rhombohedral As4Te3 (#166), at 1.5 GPa / r²SCAN+D3(BJ) / density of states within about 0.2 eV of the Fermi level 0.096 states/eV per atom
rhombohedral Ga3Al2P4Sb (#160) / SevenNet-l3i5 (machine-learned potential) / volume 22 Å³ per atom
cubic PdPt4La (#216) / revTPSS / energy of formation -0.6 eV per atom
AlSb (F-43m), -2% uniaxial strain along [111] / hybrid DFT (HSE06) / calculated smallest direct gap 2.124 eV [measured: unstrained AlSb (F-43m): smallest direct gap 2.22 eV (300 K, optical)]
tetragonal Pd2Ta5 (#139), (001) in-plane biaxial strain of +0.8% / LAK / density of states within about 0.2 eV of the Fermi level 0.807 states/eV per atom
LiHfPdIn (F-43m) / DFT (r2SCAN) / energy of formation -0.6 eV per atom
tetragonal MnRb2Cl5Br (#107) / DFT (r2SCAN) (remark: doubtful) / hole mass (harmonic mean over directions) 1.313 m_e
HfAg5 (P4/mmm) / DFT (r2SCAN) (remark: without LO-TO splitting) / top optical phonon 163 cm⁻¹